First-principles data

We ran PET-MAD-S 1.6 (machine-learned potential) on Ba3SrSSe3 (Pmmm) and found that its bulk modulus is 42 GPa.

We ran r2SCAN on Ta4As3P5 (P1) and found that its bulk modulus is 161 GPa.

When Ta3NbS8 (R-3m) is calculated with rVV10, the bulk modulus is 46 GPa.

When Al3As2Sb (P3m1) is calculated with PBEsol, the bulk modulus is 64 GPa.

We ran rVV10 on Zr2SnPtSe4Te4 (Cm) and found that its bulk modulus is 31 GPa.

We ran PBEsol on BaSrNF (R3m) and found that its bulk modulus is 50 GPa.

We ran PBEsol on Y6P3TeSe2 (C2/m) and found that its bulk modulus is 84 GPa.

When Ti2GeSi2 (Immm) is calculated with PET-OMat-S (machine-learned potential), the bulk modulus is 121 GPa.

When YAgAu2 (I4/mmm) is calculated with PBEsol, the bulk modulus is 110 GPa.

We ran PET-MAD-S 1.6 (machine-learned potential) on Hg4CdS5 (R3m) and found that its bulk modulus is 55 GPa.

When GaAl5N5Sb (R3) is calculated with PBEsol, the bulk modulus is 141 GPa.

When Ti2Si2TeSe (P4mm) is calculated with r2SCAN (remark: doubtful: it relaxed to a cell whose proportions differ from the given one's by over 8%), the bulk modulus is 50 GPa.

When Ru2FePd5 (I4/mmm) is calculated with HSE06 (remark: not the ground state; doubtful), the bulk modulus is 172 GPa.

We ran HSE06 on InAl3AsSb3 (R3m) and found that its bulk modulus is 56 GPa.

When Bi2OTe2 (Cmc21) is calculated with PBEsol, the bulk modulus is 35 GPa.

We ran PET-MAD-S 1.6+D3(BJ) (machine-learned potential) on In3Ga3Sb4As2 (P3m1) and found that its bulk modulus is 51 GPa.